Q: What does transition-state theory on rev-vdW-DF2//r2SCAN+rVV10 give for the reaction MoO2Cl2 → MoO2Cl2* (between the inhibitors) at a full inhibitor layer of butylphosphonic acid (bound by BuPO3H2 → PC4H10O3* + ½ H2; 5.4 per nm²), less one molecule per cell, on bare tungsten(110) (1.48 nm² cell, gas at 10 Pa) (remark: not checked against measurements; from a constrained structure, not a true saddle; the adsorbed precursor is ionized, so this holds only at about one per cell; the inhibitors move aside, over an unknown barrier; the reference layer relaxed to a lower form; the top may be a constrained point on the way into the layer; with estimated vibrations)?
A: The log10 of the rate constant of the reaction from the adsorbed state in s⁻¹ (400 °C) is 6.1.

Task: estimate the transition-state theory on rev-vdW-DF2//r2SCAN+rVV10 result for the reaction O-H* + MoO2Cl2 → O-MoO2Cl* + HCl at a full inhibitor layer of 1,2-ethanedithiol (bound by ethanedithiol + OH* → C2H5S2* + H2O; 2.7 per nm²) on amorphous Al<sub>2</sub>O<sub>3</sub> with 7.2×10¹⁴ OH/cm² (1.11 nm² cell, gas at 10 Pa) (remark: not checked against measurements; one patch of a glass that a learned potential made; the slab has a lower form; with estimated vibrations).
Answer: log10 of the rate constant of the reaction from the adsorbed state in s⁻¹ (400 °C) 2.0

Q: What does transition-state theory on optB88-vdW//r2SCAN+rVV10 give for the reaction MoOCl4 → MoOCl4* (between the inhibitors) at a full inhibitor layer of butanethiol (bound by BuSH → C4H9S* + ½ H2; 5.9 per nm²) on bare molybdenum(110) (1.54 nm² cell, gas at 10 Pa) (remark: not checked against measurements; each molecule is taken to wait as the bound ion; from a constrained structure, not a true saddle; the adsorbed precursor is ionized, so this holds only at about one per cell; the inhibitors move aside, over an unknown barrier; the top may be a constrained point on the way into the layer; with estimated vibrations)?
A: The log10 of the rate constant of the reaction from the adsorbed state in s⁻¹ (400 °C) is -6.0.

Q: What does transition-state theory on rev-vdW-DF2//r2SCAN+rVV10 give for the reaction [C2H3O2]* + HfCp2Me2 → Me* + [C2H3O2]Hf(C5H5)2Me (HfCp2Me2 = bis(cyclopentadienyl)dimethylhafnium) at a full inhibitor layer of acetic acid (bound by AcOH + OH* → C2H3O2* + H2O; 3.4 per nm²), less one molecule per cell, on amorphous SiO2 with 4.1 OH per nm² (1.45 nm² cell, gas at 10 Pa) (remark: not checked against measurements; from a constrained structure, not a true saddle; one patch of a glass that a learned potential made; the slab has a lower form; the true top may be higher; with estimated vibrations)?
A: The log10 of the rate constant of the reaction from the adsorbed state in s⁻¹ (250 °C) is -4.6.